{"formula": "β-Ga2O3", "case": "Mg replacing Ga complexed with Fe replacing Ga, charge -1, spin 5/2, on the Ga site with 6 O at a mean 2.00 Å and the Ga site with 6 O at a mean 2.00 Å, about C1 symmetry, nucleus: Fe with 6 O at 1.89 to 2.17 Å, part of the defect and with the most spin", "xc": "r2SCAN on HSE06 geometries", "remark": "transition-metal guests' couplings missed their lab check; the orbital term is left out, and may be large", "isotropic component of the ⁵⁷Fe A tensor [MHz]": -16.7, "anisotropic ⁵⁷Fe hyperfine coupling constant b (A∥ = a + 2b) [MHz]": 0.11}